Crystal; Symmetry; Case; Method; Remark; Result
Cu_Ru defect 4.4 Å below the Ru(10-11) surface; -; -; rev-vdW-DF2; this method missed its lab check on pure metals; energy to replace one ruthenium atom with copper using the elemental solids as reservoirs 0.89 eV
a 2-atom Pd cluster on monolayer 1T-PtSe2; -; lowest form found, unreacted with the surface; r2SCAN+rVV10; "this method missed its lab check; rests on an intact structure that is metastable against reacting with the surface; this method wrongly makes the bulk metal magnetic"; excess energy per atom relative to the bulk metal 1.62 eV
H/Si(110) (1 ML, on-top sites); -; ordered monolayer of the alkene C20H40 (Si-H* + R-CH=CH2 → Si-CH2CH2R*, R = octadecyl); rev-vdW-DF2; this kind of calculation missed its lab check; more stable of the coverages 3.19 and 4.79 by energy per molecule 3.19 molecules/nm²
wurtzite aluminum nitride; -; pair made of calcium at the aluminum position and magnesium at the aluminum position, charge +1, spin 3/2, about Cs symmetry, nucleus: Mg with 4 N at 1.98 to 2.11 Å, part of the defect, 2.11 Å from the atom with the most spin; DD-PBE0 on HSE06 geometries; "a state with opposed spins is lower; the ground state is unsure; the isotropic part lacks core polarization"; "²⁵Mg isotropic hyperfine coupling constant 1.61 MHz; ²⁵Mg axial hyperfine parameter b (A∥ = a + 2b) -0.29 MHz"
monoclinic hafnium oxide; P21/c; pair made of aluminum at the hafnium position and tungsten at the hafnium position, charge -2, spin 3/2, about C1 symmetry, nucleus: O with 3 Hf at 2.14 to 2.27 Å and 1 W at 2.20 Å, 2.2 Å from the atom with the most spin; DD-PBE0 on HSE06 geometries; -; "isotropic ¹⁷O hyperfine constant A_iso -2.48 MHz; uniaxial hyperfine constant b of the oxygen-17 nucleus (A∥ = a + 2b) 1.70 MHz; quadrupolar coupling constant χ of oxygen-17 -1.08 MHz; net spin within the atom's Voronoi cell 0.087 electrons"
elementary step CH3N(CH2)CH3* → CH3N(CH2)CH2* + H* on the Al/Cu-terminated η2-CuAl(001) surface, with cell axes ordered b < c < a; -; -; optB88-vdW//rev-vdW-DF2; not checked against measurements; ΔE of reaction with adsorbates at infinite separation -0.10 eV
beta-gallium oxide; -; osmium at the gallium position, charge +2, spin 3/2, on the Ga site with 6 O at a mean 2.00 Å, about Cs symmetry, nucleus: Ga with 6 O at 1.90 to 2.19 Å, 3.14 Å from the atom with the most spin, mean of 2 alike; DD-PBE0 on HSE06 geometries; the sign means little, as η is near 1; ⁶⁹Ga quadrupole coupling constant -15.0 MHz
zircon-type hafnium silicate; -; bismuth at the hafnium position, charge -1, atom: Si with 4 O at 1.61 to 1.63 Å, 3.0 Å from the defect; HSE06 ΔSCF on r2SCAN geometries; "such values missed their lab check; the frozen core may make Si's shifts 10 to 20% too large"; ΔBE(Si 2p) vs. defect-free bulk -0.50 eV
bare hexagonal La2O3(0001); -; "surface O atom (bonded to 3 La, and to Hf of the adsorbate; 0.2 Å above the adsorbate-free surface's top heavy atom) beside intact adsorbed Hf(NMe2)4, coverage 0.83 per nm²"; r2SCAN ΔSCF on r2SCAN+rVV10 geometries; "its lab check passed, but had no case like this; the substrate's O line converged slowly; a little less sure, as it converged slowly"; "O 1s CLS relative to the substrate component 0.67 eV; final-state (screening) contribution to the O 1s binding energy shift from the substrate line 0.16 eV"
rutile tin dioxide; P42/mnm; palladium at the tin position, charge +1, spin 1/2, about C2v symmetry, nucleus: Sn with 6 O at 2.06 to 2.13 Å, 4.84 Å from the atom with the most spin; PBEsol on HSE06 geometries; the isotropic part lacks core polarization; "Fermi contact term of the ¹¹⁹Sn hyperfine interaction 7.73 MHz; axial component b of the tin-119 hyperfine tensor (A∥ = A_iso + 2b) 0.14 MHz"
amorphous In-Ga-Zn oxide (In:Ga:Zn = 10:1:1); -; "In atom (bonded to 5 O and 1 H; to 6 O without the defect; 2.14 Å from the defect) at an O vacancy holding one H (charge +1; as H on metal; the missing O was bonded to 3 In and 1 Ga; nearest metals Ga at 1.8 Å, In at 2.2 Å, In at 2.5 Å, In at 2.8 Å and In at 3.6 Å)"; r²SCAN; "not checked against measurements; a learned potential made the glass; the structure isn't a minimum in HSE06; without the cell's charged background, about 0.2 eV higher per unit of positive charge; with the core hole its sign may differ"; "In 1s binding energy shift in the initial-state approximation, relative to the In mean in the pristine film 0.09 eV; ΔEB(In 1s, initial state) with respect to the same site in the defect-free cell 0.31 eV"
shorted MIM capacitor with a wurtzite Al0.67Sc0.33N(0001) dielectric and Pt(111) electrodes; -; 8 cation planes thick, ordered alloy with zigzag chains of the rarer cation, fcc Pt strained to fit the film, abrupt single-domain model, with 1 N removed and 1 O added for each outermost cation at its top interface, polarized toward the top interface; PBEsol with a finer k-mesh on r2SCAN+rVV10 geometries; "not checked against measurements; includes any change in the interface's reconstruction"; change in total energy upon N replacement at the stoichiometric interface, relative to N2 and O2 at 0 K, uncorrected -2.98 eV per N replaced
Ir(C2H4)Cp adsorbed on Ir(211) precovered with 4.4 CO per nm²; -; 1.82 nm² cell; r2SCAN+rVV10//rev-vdW-DF2; the same calculation in rev-vdW-DF2 missed its lab check on clean surfaces; formation energy E_f with respect to solid iridium and gaseous CH4 and H2 5.80 eV
solid In(C9H16NO2)3 (C9H16NO2 has SMILES CCOCCN=C(C)C=C(C)[O-]); -; molecular crystal, space group P21/c, 4 formula units per primitive cell, hypothetical packing copied from the Ga analogue; rev-vdW-DF2; "this method missed its lab check on differences between like compounds; this functional's sublimation energies depend on the pseudopotentials"; "E_sub (no ZPE or thermal corrections) 171.7 kJ/mol; ΔH_sub(298 K) estimated as ΔE_static − 2RT 166.8 kJ/mol; E_coh (relative to isolated molecules at the in-crystal geometry) 186.1 kJ/mol; intramolecular energy change on going from the crystal conformation to the relaxed gas-phase conformation -14.4 kJ/mol"
zinc-blende GeSi; F-43m; Rh on Ge's site, ordered model, neutral, 1 unpaired electron, 1e20 defects/cm³; HSE06 (partly with r2SCAN force constants) + T-matrix and Boltzmann transport; "the same calculation in r2SCAN missed its lab check; leaves out scattering by the defect's spin or reorientation; rough, as its electronic state depends on the k-points; the real, disordered material conducts heat much less well"; "mean phonon-defect scattering rate τ⁻¹ at 0.5 THz from the mass perturbation VM alone 0.0017 ns⁻¹; mean phonon-defect scattering rate τ⁻¹ at 1 THz from the mass perturbation VM alone 0.030 ns⁻¹; mean phonon-defect scattering rate τ⁻¹ at 1.5 THz from the mass perturbation VM alone 0.20 ns⁻¹; mean phonon-defect scattering rate τ⁻¹ at 2 THz from the mass perturbation VM alone 1.0 ns⁻¹; mean phonon-defect scattering rate τ⁻¹ at 3 THz from the mass perturbation VM alone 15 ns⁻¹; mean phonon-defect scattering rate τ⁻¹ at 4 THz from the mass perturbation VM alone 10 ns⁻¹"
otherwise clean InP(111)A (2×2); -; "reaction AsH3(g) + CH3* → AsH2* + CH4(g) (exchange with a surface group; the molecule's H atom bonds to the surface group's C atom, and the rest of the molecule stays on the surface) at a surface In atom, neighbouring P atom carrying H, lateral cell area 1.80 nm²"; HSE06-D3(BJ)//r2SCAN+rVV10; not checked against measurements; "precursor-state adsorption energy before reaction (negative = bound) -0.59 eV; reaction energy from separated reactants to separated products -1.25 eV; energy of reaction from isolated reactants to adsorbed products, before any product desorbs -1.45 eV; desorption energy of the gaseous product 0.20 eV"
amorphous indium gallium oxide with an atomic In:Ga ratio of 2:1; -; "In atom (with a share of the trapped electrons; neighbours O at 2.09, 2.13 and 2.23 Å; nearest metal In at 2.83 Å; 3.17 Å from the defect) at interstitial H (charge -1; as a hydroxyl; nearest metals In at 2.8 Å, In at 2.9 Å, Ga at 2.9 Å, In at 3.0 Å and In at 3.1 Å)"; r2SCAN ΔSCF; "not checked against measurements; a learned potential made the glass; metals trap two of the electrons, and in HSE06 such forms are almost never as stable as charge +1; includes a lasting rearrangement of the glass; without the cell's charged background, about 0.2 eV higher per unit of positive charge"; EB(In 3d) − ⟨EB(In 3d, defect-free film)⟩ -0.47 eV
LaCl3(10-10) slab; -; reaction La* + 3 Cl* + 2 CF3COOH(g) → La vacancy + LaCl(CF3COO)2(g) + 2 HCl(g) at a top La atom (originally bonded to 8 Cl), 1.96 nm² supercell; HSE06-D3(BJ)//r2SCAN+rVV10; r2SCAN+rVV10 missed its lab check on which materials etch; ΔE_rxn per atom removed (overall reaction) 4.75 eV
aqueous cleavage of the Si-O bond of Si(OH)2-O in the ring Si(OH)2O(SiH2O)3 (a cluster model of SiO2) by HO2⁻ (keeping its O-O bond); -; with 3 extra explicit water molecules and 1 M etchant, via an associative route; ωB97M-V/C-PCM//B3LYP-D4; this method missed its lab check; "ΔG(separated reactants → reactant complex) at 25 °C -23.1 kJ/mol; ΔG‡(TS1) vs. separated reactants (Si–O formation, 25 °C) 17.6 kJ/mol; G(adduct intermediate) − G(separated reactants) at 25 °C -1.5 kJ/mol; ΔG‡(TS2) with respect to the separated reactants for Si–O bond scission at 25 °C 33.7 kJ/mol; ΔG(separated reactants → product complex) at 25 °C -6.9 kJ/mol"
amorphous indium zinc oxide with an atomic In:Zn ratio of 1:3; -; "O atom (bonded to 1 In and 3 Zn; 3.58 Å from the defect) at interstitial H (charge -1; as a hydroxyl; nearest metals Zn at 2.4 Å, Zn at 2.9 Å, In at 2.9 Å, Zn at 2.9 Å and In at 3.0 Å)"; HSE06 on r2SCAN geometries; "such values missed their lab check; a learned potential made the glass; it may ionize in a larger cell; metals trap two of the electrons, and in HSE06 such forms are almost never as stable as charge +1; includes a lasting rearrangement of the glass"; C_Q (e²qQ/h) of ¹⁷O 2.57 MHz
amorphous In-Ga oxide (In:Ga = 1:5); -; O atom (neighbours Ga at 1.81 Å (which has 4 O), Ga at 1.86 Å (4 O), Ga at 1.93 Å (5 O)), defect-free, quenched sample 5; LAK ΔSCF on r2SCAN geometries; "not checked against measurements; a learned potential made the glass"; EB(O 1s) − ⟨EB(O 1s, defect-free film)⟩ 0.00 eV
α-quartz GeO2; P3121; Pd on Ge's site; r²SCAN; -; "nearest-neighbour Pd–O distance, charge state 0 1.91 Å; off-center distance of the Pd dopant, charge state 0 0.17 Å; nearest-neighbour Pd–O distance, charge state -1 1.96 Å; off-center distance of the Pd dopant, charge state -1 0.66 Å; nearest-neighbour Pd–O distance, charge state -2 2.00 Å; off-center distance of the Pd dopant, charge state -2 0.10 Å"
amorphous gallium zinc oxide with an atomic Ga:Zn ratio of 2:1; -; "O atom (neighbours Ga at 1.87 Å (which has 3 O), Ga at 1.88 Å (5 O), Ga at 1.98 Å (5 O); 3.06 Å from the defect) at an O vacancy (charge 0; the missing O was bonded to 3 Ga; nearest metals Ga at 1.4 Å, Ga at 1.6 Å, Ga at 2.0 Å, Zn at 3.4 Å and Ga at 3.5 Å)"; r²SCAN; "such values missed their lab check; a learned potential made the glass"; "C_Q (e²qQ/h) of ¹⁷O 4.90 MHz; quadrupole asymmetry parameter η 0.56"
gaseous MoCl2(NCMe)2; -; name: bis(acetonitrile)dichloromolybdenum; B2GP-PLYP-D3(BJ)//ωB97X-D3(BJ); not checked against measurements; vertical detachment energy (VDE) of the structurally rearranged anion 2.88 eV